Computed values

With GGA-PBEsol, we obtain for Mg4ZnSn3 (space group P4/mmm) a bulk modulus of 50 GPa.